Computed values

According to hybrid DFT (HSE06), a complex of a barium substitutional on hafnium and a zirconium substitutional on hafnium in monoclinic HfO2 (charge -1, spin 1/2, about C1 symmetry, nucleus: O with 1 O at 2.04 Å and 4 Hf at 2.12 to 2.74 Å, with the most spin) (remark: this charge is never the stable one) has a ¹⁷O A-tensor eigenvalue of smallest magnitude of 0.46 MHz, a ¹⁷O principal hyperfine coupling constant (middle by magnitude) of -1.19 MHz, a largest-magnitude principal value of the ¹⁷O hyperfine tensor of -257 MHz and an A_iso^core(¹⁷O) of 73.4 MHz.